With MACE-MPA-0 (machine-learned potential), we obtain for monoclinic Cu4GeSe8SnZn2 (space group #5) a heat of formation of -0.4 eV per atom.
Calculations on the Cd_Ti defect in delta′-NTi2 (space group #141) (1 in 20) with r2SCAN yield a unit-cell parameter a of 4.154 angstrom, a cell length c of 8.867 angstrom, an average of the 3 shortest interatomic distances from the doping site of 2.377 angstrom and a change in average atomic volume of 1.418 %.
With r2SCAN, we obtain for tetragonal Al8CoCuRu6 (space group #123) an average DOS within approximately ±0.4 eV of the Fermi level of 0.550 states/eV per atom.
Calculations on CaRh2B2 (space group Fddd) with PBEsol yield a heat of formation of -0.6 eV per atom.
Calculations on the (11-20) rhombohedral CGaTi6 surface (space group #148) (3.9 Å film) with LDA yield an average DOS within approximately ±0.2 eV of the Fermi level of 1.282 states/eV per atom.
Calculations on monoclinic Mo2V (space group #11) with PBEsol yield a calculated bandgap of 0.0 eV.
With HSE06, we obtain for the In_Cd defect (site 1 of 4) in triclinic Cd4HgS4Se (space group #1) (1 in 12) a calculated maximum gap around the Fermi energy of 1.224 eV and a calculated highest occupied to lowest unoccupied eigenvalue gap of 0.000 eV.
Calculations on hexagonal Al3Ir2PdZr3 (space group #189) with BEEF-vdW (remark: doubtful: it includes the strain energy of another functional's geometry) yield a heat of formation of -0.9 eV per atom.